crystal  space group  system  functional  remark  workfunction [eV]
HfTiSe4  -  Sb substituting for Hf in a sheet, 1 in 6  DFT (PBEsol)  -  5.53
tetragonal ditantalum nitride (Ta2N)  I4_1/amd  (110) face, 6.2 Å thick layer  DFT-LDA  -  3.50
ScS  -  (001) film, about 8 Å thick  DFT (PBE)  -  2.88
orthorhombic MnCoPdNi  Pmm2  (110) face, 4.2 Å thick layer  revPBE  -  4.50
GeSSe  -  I substitutional on S (IS) in a sheet, 1 out of 12  r2SCAN meta-GGA  doubtful  5.81
Mn2ZnS3  Immm  (001) surface, 21.4 Å film  DFT (PBEsol)  not the ground state  4.26
Ti2SiGe  C2/m  (010) surface, 7.3 Å film  DFT (PBEsol)  -  4.05
hexagonal MoRu  P-6m2  (11-20) face, 6.8 Å thick layer  DFT (PBEsol)  -  4.24
orthorhombic PtPdGeSi  Pmn2_1  (100) face, 5.4 Å thick layer  r2SCAN meta-GGA  -  4.70
rhombohedral strontium disilicide (SrSi2)  R-3m  (11-20) face, 3.9 Å thick layer  DFT (PBEsol)  -  2.56
OsRuAs4  P2/m  (110) surface, 10.6 Å film  DFT (PBEsol)  -  4.89
costibite cobalt antimony sulfide  -  (010) face, 9.6 Å thick layer  r2SCAN meta-GGA  -  4.32